Calculated properties

When Ta2Ru (P-3m1) is calculated with WC, the ΔHf is -0.27 eV/atom.

We ran PBEsol on AuGeAs2 (C2/m) (-0.75% (010) biaxial strain) and found that its electronic density of states near the Fermi level (within about 0.2 eV) is 0.321 states/eV per atom, its mean carrier speed at the Fermi energy is 9.146 10⁵ m/s, its energy relative to the unstrained structure is 0.935 meV per atom and its mean in-plane normal stress in the tension-positive convention is -1.136 GPa.

We ran PBEsol on Pr2Cu2GeSn (P-6m2) and found that its electronic density of states near the Fermi level (within about 0.2 eV) is 2.561 states/eV per atom, its spin polarization P close to the Fermi level is 92.57 % and its largest local magnetic moment (spin contribution) is 2.036 μ_B.

We ran PET-OMat-S+D3(BJ) (machine-learned potential) on Au3KCs2Br6 (C2/m) and found that its max. Γ phonon freq. (computed cell) is 244.3 1/cm and its alloy formation enthalpy from the R-3m parent compounds KAuBr2 and CsAuBr2 is 1.314 meV per atom.

We ran r2SCAN on Al2PAs (P-4m2) (at 1 GPa) and found that its volumetric strain is -1.161 %.

When Hg2PbMgS4 (Cm) is calculated with mTASK, the CBM effective mass is 0.21 m0.

We ran r2SCAN+D3(BJ) on PtSnTiSe6 (P3m1) (+3.6% (0001) biaxial strain) and found that its lowest zone-center optical phonon frequency (negative if imaginary) is 22.56 1/cm.

We ran HSE06 on V5Au (Cmmm) and found that its electronic density of states near the Fermi level (within about 0.2 eV) is 0.533 states/eV per atom.

When Al4PAs2Sb (I-42m) (+3% strain applied along the [100] axis) is calculated with r2SCAN, the lowest zone-center optical phonon frequency (negative if imaginary) is 98.27 1/cm, the mean phonon thermal conductivity κph at a temperature of 300 K is 39.03 W m⁻¹ K⁻¹, the κ_lat ⊥ c at 300 K is 40.08 W m⁻¹ K⁻¹, the κL along the c axis at 300 K is 36.92 W m⁻¹ K⁻¹ and the mean phonon thermal conductivity κph at 300 K, excluding phonon-isotope scattering is 39.58 W m⁻¹ K⁻¹.

When W2MoH3 (Cmcm) is calculated with RPA@r2SCAN, the alloy formation enthalpy from the P63/mmc parent compounds WH and MoH is 11.65 meV per atom.

When Sc2HfN2 (Immm) is calculated with HSE06, the incompressibility is 171 GPa.

When AgYSeS (Cm) is calculated with LDA, the CBM effective mass is 1.01 m0.

When SnHfTi2 (Cmcm) is calculated with PET-OMat-S (machine-learned potential) (remark: without LO-TO splitting), the highest optical phonon frequency at Γ is 256 1/cm.

When GaSc4As5 (Imm2) is calculated with PBEsol (remark: without LO-TO splitting), the highest optical phonon frequency at Γ is 280 1/cm.

We ran r2SCAN on Ce2N2Te (P-3m1) and found that its calculated Eg is 0.47 eV.

When NbLaCa2O6 (I4/m) is calculated with PBEsol, the lowest zone-center optical phonon frequency (negative if imaginary) is -200.6 1/cm.